Ge1 Si5 (Imm2), under 8 GPa
functional: PBEsol
unit cell dimension a: 3.774 Å
unit-cell parameter b: 11.31 Å
c-axis lattice parameter: 5.329 Å
density: 3.111 g cm⁻³
mean nearest-neighbour (NN) spacing: 2.300 Å
minimum distance from Ge to its nearest neighbors: 2.330 Å

CdSnMgO3 (P4mm)
functional: PBE+D3(BJ)
unit cell dimension a: 3.964 Å
c-axis lattice parameter: 10.79 Å
density: 5.945 g cm⁻³
mean nearest-neighbour (NN) spacing: 2.126 Å
minimum distance from O to its nearest neighbors: 1.986 Å
largest O–ligand distance in the first coordination shell: 2.287 Å

GeTiO3, sheet
functional: PBEsol
unit cell dimension a: 4.978 Å
mean nearest-neighbour (NN) spacing: 1.919 Å
out-of-plane distance between the outermost atoms: 4.063 Å

C1 N2 Ti3 (P-3m1), +1.5% equibiaxial strain in (0001)
functional: PBE
unit cell dimension a: 3.070 Å
c-axis lattice parameter: 7.342 Å
density: 5.089 g cm⁻³
mean nearest-neighbour (NN) spacing: 2.141 Å
minimum distance from C to its nearest neighbors: 2.147 Å
largest C–ligand distance in the first coordination shell: 2.147 Å